DFT results

Within r2SCAN + SOC, Cd2LiIO6 (R-3) is found to have a valence spin splitting of 0.00 meV, a valence spin splitting coefficient α of 0.00 eV Å, a conduction spin splitting of 0.00 meV and a conduction spin splitting coefficient α of 0.00 eV Å. Within r2SCAN meta-GGA, Zn3Pd2Sc2 (C2/m) is found to have a mean Bader basin volume (Sc) of 11.6 Å³, a mean Bader basin volume (Pd) of 22.5 Å³ and a mean Bader basin volume (Zn) of 16.3 Å³.